Simulation summary

When Au3 Ga1 Sr2 (Pmm2) is calculated with PET-OMAD-S (machine-learned potential), the bulk modulus K is 54 GPa.